First-principles data

When InNbTeO<sub>5</sub>(TeO<sub>3</sub>) in Pca2<sub>1</sub> is calculated with DFT (r2SCAN), the electrons per atom (filled shells, In 5s) is 0.6, the band centre from the valence band top (filled shells, In 5s) is -5.76 eV, the electrons per atom (filled shells, In 5p) is 0.7, the band centre from the valence band top (filled shells, In 5p) is -4.15 eV, the electrons per atom (filled shells, Nb 4d) is 2.5 and the band centre from the valence band top (filled shells, Nb 4d) is -3.80 eV.

We ran DFT (r2SCAN) on V<sub>2</sub>CSb in R-3m and found that its electrons per atom (filled shells, V 3d) is 3.9, its band centre from the Fermi level (filled shells, V 3d) is -2.46 eV, its electrons per atom (filled shells, C 2p) is 3.4, its band centre from the Fermi level (filled shells, C 2p) is -4.34 eV, its electrons per atom (filled shells, Sb 5s) is 1.7 and its band centre from the Fermi level (filled shells, Sb 5s) is -9.90 eV.

When K<sub>2</sub>In<sub>2</sub>As<sub>3</sub> (potassium indium arsenide) in P2<sub>1</sub>/c is calculated with r2SCAN+rVV10, the electrons per atom (filled shells, K 3p) is 6.0, the band centre from the valence band top (filled shells, K 3p) is -14.36 eV, the electrons per atom (filled shells, In 5s) is 1.1, the band centre from the valence band top (filled shells, In 5s) is -5.36 eV, the electrons per atom (filled shells, In 5p) is 1.8 and the electrons per atom (filled shells, As 4s) is 1.6.

We ran DFT (r2SCAN) on La<sub>4</sub>YS<sub>5</sub> (lanthanum yttrium sulfide) in I4/m and found that its electrons per atom (filled shells, La 5d) is 2.1, its electrons per atom (filled shells, La 4f) is 0.2, its band centre from the Fermi level (filled shells, La 4f) is -2.45 eV, its electrons per atom (filled shells, Y 4d) is 1.9, its electrons per atom (filled shells, S 3p) is 4.5 and its band centre from the Fermi level (filled shells, S 3p) is -4.81 eV.

When Pr2MoB2O9 in P-1 is calculated with DFT (r2SCAN), the electrons per atom (filled shells, Pr 5d) is 1.1, the band centre from the valence band top (filled shells, Pr 5d) is -2.99 eV, the electrons per atom (filled shells, Mo 4d) is 3.4, the band centre from the valence band top (filled shells, Mo 4d) is -4.26 eV, the electrons per atom (filled shells, B 2p) is 1.0 and the band centre from the valence band top (filled shells, B 2p) is -4.28 eV.

When Sr2CaGa in I-4 is calculated with DFT (r2SCAN), the electrons per atom (filled shells, Ga 4s) is 1.7, the band centre from the Fermi level (filled shells, Ga 4s) is -5.66 eV, the electrons per atom (filled shells, Ga 4p) is 3.6 and the band centre from the Fermi level (filled shells, Ga 4p) is -1.01 eV.

We ran DFT (r2SCAN) on Hf2ZrNbN in P4/mmm and found that its electrons per atom (filled shells, Hf 5d) is 2.8, its band centre from the Fermi level (filled shells, Hf 5d) is -2.07 eV, its electrons per atom (filled shells, Zr 4d) is 2.9, its band centre from the Fermi level (filled shells, Zr 4d) is -1.92 eV, its electrons per atom (filled shells, Nb 4d) is 4.3 and its band centre from the Fermi level (filled shells, Nb 4d) is -1.29 eV.

We ran DFT (r2SCAN) on Ca2Au4Ga3Al in P-4m2 and found that its electrons per atom (filled shells, Au 5d) is 9.6, its band centre from the Fermi level (filled shells, Au 5d) is -5.28 eV, its electrons per atom (filled shells, Ga 4s) is 1.4, its band centre from the Fermi level (filled shells, Ga 4s) is -6.58 eV, its electrons per atom (filled shells, Ga 4p) is 2.6 and its band centre from the Fermi level (filled shells, Ga 4p) is -3.18 eV.

When Al<sub>3</sub>AsTe<sub>3</sub> in Cm is calculated with r2SCAN+rVV10, the electrons per atom (filled shells, Al 3p) is 1.8, the electrons per atom (filled shells, As 4s) is 1.5, the band centre from the valence band top (filled shells, As 4s) is -11.83 eV, the electrons per atom (filled shells, As 4p) is 3.9, the band centre from the valence band top (filled shells, As 4p) is -3.70 eV and the electrons per atom (filled shells, Te 5s) is 1.7.

When CrNi5Al6 in Cmmm is calculated with DFT (r2SCAN), the electrons per atom (filled shells, Cr 3d) is 5.2, the band centre from the Fermi level (filled shells, Cr 3d) is -2.54 eV, the electrons per atom (filled shells, Ni 3d) is 9.0, the band centre from the Fermi level (filled shells, Ni 3d) is -2.48 eV, the electrons per atom (filled shells, Al 3p) is 2.4 and the band centre from the Fermi level (filled shells, Al 3p) is -4.51 eV.

We ran r2SCAN+rVV10 on C<sub>11</sub>H<sub>14</sub>Cl<sub>3</sub>NO<sub>3</sub> in P2<sub>1</sub> and found that its electrons per atom (filled shells, N 2p) is 4.0, its band centre from the valence band top (filled shells, N 2p) is -6.60 eV, its electrons per atom (filled shells, Cl 3p) is 5.0 and its band centre from the valence band top (filled shells, Cl 3p) is -2.53 eV.

When KZn(O2)Cl3 in P2_1/c is calculated with r2SCAN+rVV10, the electrons per atom (filled shells, K 3p) is 6.0, the band centre from the valence band top (filled shells, K 3p) is -11.24 eV, the electrons per atom (filled shells, Zn 3d) is 10, the band centre from the valence band top (filled shells, Zn 3d) is -4.89 eV, the electrons per atom (filled shells, Cl 3p) is 5.7 and the band centre from the valence band top (filled shells, Cl 3p) is -1.23 eV.

We ran DFT (r2SCAN) on intermetallic La<sub>2</sub>Ir<sub>2</sub>In in C2/c and found that its electrons per atom (filled shells, La 5d) is 2.1, its band centre from the Fermi level (filled shells, La 5d) is -2.60 eV, its electrons per atom (filled shells, La 4f) is 0.2, its band centre from the Fermi level (filled shells, La 4f) is -1.95 eV, its electrons per atom (filled shells, Ir 5d) is 8.0 and its band centre from the Fermi level (filled shells, Ir 5d) is -2.54 eV.

When Cu<sub>2</sub>TeS in P-4m2 is calculated with DFT (r2SCAN), the electrons per atom (filled shells, S 3p) is 4.9 and the band centre from the Fermi level (filled shells, S 3p) is -3.58 eV.

When TlVPS<sub>5</sub> in C2/m is calculated with DFT (r2SCAN), the electrons per atom (filled shells, S 3p) is 4.5 and the band centre from the valence band top (filled shells, S 3p) is -3.11 eV.

When intermetallic Zr<sub>6</sub>AuIn in Pm-3 is calculated with DFT (r2SCAN), the electrons per atom (filled shells, In 5p) is 2.5 and the band centre from the Fermi level (filled shells, In 5p) is -2.22 eV.

When intermetallic Ca<sub>2</sub>NiIn<sub>8</sub> in P4/mmm is calculated with DFT (r2SCAN), the electrons per atom (filled shells, Ni 3d) is 8.9, the band centre from the Fermi level (filled shells, Ni 3d) is -1.88 eV, the electrons per atom (filled shells, In 5s) is 1.2, the band centre from the Fermi level (filled shells, In 5s) is -5.38 eV, the electrons per atom (filled shells, In 5p) is 2.2 and the band centre from the Fermi level (filled shells, In 5p) is -3.01 eV.

When Sc<sub>8</sub>PTe<sub>3</sub>Se<sub>3</sub> in R-3m is calculated with DFT (r2SCAN), the electrons per atom (filled shells, Sc 3d) is 2.0, the band centre from the Fermi level (filled shells, Sc 3d) is -2.58 eV, the electrons per atom (filled shells, P 3p) is 4.0, the band centre from the Fermi level (filled shells, P 3p) is -3.76 eV, the electrons per atom (filled shells, Te 5s) is 1.7 and the band centre from the Fermi level (filled shells, Te 5s) is -12.58 eV.

We ran r2SCAN+U on Cr<sub>3</sub>O(PO<sub>4</sub>)<sub>3</sub> in P2<sub>1</sub>/m and found that its electrons per atom (filled shells, Cr 3d) is 4.0, its band centre from the Fermi level (filled shells, Cr 3d) is -3.12 eV, its electrons per atom (filled shells, P 3p) is 1.0, its band centre from the Fermi level (filled shells, P 3p) is -5.84 eV, its electrons per atom (filled shells, O 2p) is 4.9 and its band centre from the Fermi level (filled shells, O 2p) is -3.71 eV.

We ran DFT (r2SCAN) on CuAmOS in P4/nmm and found that its electrons per atom (filled shells, Cu 3d) is 9.7, its band centre from the Fermi level (filled shells, Cu 3d) is -2.46 eV, its electrons per atom (filled shells, Am 6d) is 1.3, its band centre from the Fermi level (filled shells, Am 6d) is -4.33 eV, its electrons per atom (filled shells, Am 5f) is 6.3 and its band centre from the Fermi level (filled shells, Am 5f) is -0.88 eV.

We ran r2SCAN+rVV10 on C<sub>4</sub>H<sub>6</sub>ClNO<sub>6</sub>S<sub>2</sub> in P2<sub>1</sub>2<sub>1</sub>2<sub>1</sub> and found that its electrons per atom (filled shells, N 2p) is 3.9, its band centre from the valence band top (filled shells, N 2p) is -4.81 eV, its electrons per atom (filled shells, S 3p) is 1.6, its band centre from the valence band top (filled shells, S 3p) is -6.52 eV, its electrons per atom (filled shells, Cl 3p) is 5.0 and its band centre from the valence band top (filled shells, Cl 3p) is -2.04 eV.

We ran DFT (r2SCAN) on intermetallic BaIn<sub>2</sub>Sn in P2<sub>1</sub>/m and found that its electrons per atom (filled shells, Ba 5p) is 6.0, its band centre from the Fermi level (filled shells, Ba 5p) is -14.33 eV, its electrons per atom (filled shells, In 5s) is 1.3, its band centre from the Fermi level (filled shells, In 5s) is -5.42 eV, its electrons per atom (filled shells, In 5p) is 2.3 and its band centre from the Fermi level (filled shells, In 5p) is -2.71 eV.

When ScNi2B in P6222 is calculated with DFT (r2SCAN), the electrons per atom (filled shells, Sc 3d) is 1.8, the band centre from the Fermi level (filled shells, Sc 3d) is -2.49 eV, the electrons per atom (filled shells, Ni 3d) is 8.8, the band centre from the Fermi level (filled shells, Ni 3d) is -2.43 eV, the electrons per atom (filled shells, B 2p) is 2.8 and the band centre from the Fermi level (filled shells, B 2p) is -3.87 eV.

We ran r2SCAN+U on NiGaTeO<sub>6</sub> in P-31c and found that its electrons per atom (filled shells, Ni 3d) is 8.1, its band centre from the valence band top (filled shells, Ni 3d) is -2.59 eV, its electrons per atom (filled shells, Ga 4s) is 0.5, its band centre from the valence band top (filled shells, Ga 4s) is -6.04 eV, its electrons per atom (filled shells, Ga 4p) is 0.7 and its band centre from the valence band top (filled shells, Ga 4p) is -4.07 eV.

When BiTi4N2S in P-6m2 is calculated with DFT (r2SCAN), the electrons per atom (filled shells, N 2p) is 4.2, the band centre from the Fermi level (filled shells, N 2p) is -5.51 eV, the electrons per atom (filled shells, S 3p) is 4.7 and the band centre from the Fermi level (filled shells, S 3p) is -5.20 eV.

We ran r2SCAN+rVV10 on Cs2ZnPH in P21/m and found that its electrons per atom (filled shells, Cs 5p) is 6.0, its band centre from the valence band top (filled shells, Cs 5p) is -9.21 eV, its electrons per atom (filled shells, Zn 3d) is 10, its band centre from the valence band top (filled shells, Zn 3d) is -6.45 eV, its electrons per atom (filled shells, P 3p) is 4.8 and its band centre from the valence band top (filled shells, P 3p) is -0.82 eV.

We ran DFT (r2SCAN) on intermetallic CuAuSn<sub>6</sub> in C2/m and found that its electrons per atom (filled shells, Sn 5p) is 2.5 and its band centre from the Fermi level (filled shells, Sn 5p) is -2.85 eV.

When SrCaMgAs<sub>2</sub> (strontium calcium magnesium arsenide) in Cmc2<sub>1</sub> is calculated with r2SCAN+rVV10, the electrons per atom (filled shells, As 4s) is 1.8, the band centre from the valence band top (filled shells, As 4s) is -9.85 eV, the electrons per atom (filled shells, As 4p) is 5.0 and the band centre from the valence band top (filled shells, As 4p) is -1.69 eV.

When K<sub>2</sub>EuSi<sub>4</sub>O<sub>10</sub>F in P2<sub>1</sub>/m is calculated with DFT (r2SCAN), the electrons per atom (filled shells, Si 3p) is 0.9, the band centre from the valence band top (filled shells, Si 3p) is -5.14 eV, the electrons per atom (filled shells, O 2p) is 5.1, the band centre from the valence band top (filled shells, O 2p) is -3.19 eV, the electrons per atom (filled shells, F 2p) is 5.6 and the band centre from the valence band top (filled shells, F 2p) is -3.65 eV.

When Co2NiPt3 in Cmmm is calculated with DFT (r2SCAN), the electrons per atom (filled shells, Co 3d) is 7.6, the band centre from the Fermi level (filled shells, Co 3d) is -2.72 eV, the electrons per atom (filled shells, Ni 3d) is 8.7, the band centre from the Fermi level (filled shells, Ni 3d) is -2.07 eV, the electrons per atom (filled shells, Pt 5d) is 9.0 and the band centre from the Fermi level (filled shells, Pt 5d) is -3.79 eV.

When Rb<sub>3</sub>AcBi<sub>2</sub>S<sub>6</sub> (rubidium actinium bismuth sulfide) in C2/m is calculated with r2SCAN+rVV10, the electrons per atom (filled shells, Rb 4p) is 6.0, the band centre from the valence band top (filled shells, Rb 4p) is -10.20 eV, the electrons per atom (filled shells, Bi 6s) is 2.0, the band centre from the valence band top (filled shells, Bi 6s) is -9.32 eV, the electrons per atom (filled shells, Bi 6p) is 2.1 and the electrons per atom (filled shells, Ac 6d) is 1.8.

We ran DFT (r2SCAN) on Ti3Rh4In in Pmma and found that its electrons per atom (filled shells, In 5p) is 2.4 and its band centre from the Fermi level (filled shells, In 5p) is -3.75 eV.